Computed values

crystal  space group  functional  result
NaNdFeWO6  P21  r2SCAN+U  B_0 133 GPa
Sc2RuZn  #123  r2SCAN meta-GGA  magnitude of e²qQ/h at the Ru site 65.5 MHz; highest pure quadrupole resonance frequency of ruthenium 19.7 MHz; zz component of the Zn electric-field-gradient tensor in its principal axis system -0.51 ×10²¹ V/m²; EFG asymmetry parameter η at the Zn site 0.00; magnitude of e²qQ/h at the Zn site 1.50 MHz; highest pure quadrupole resonance frequency of zinc 0.450 MHz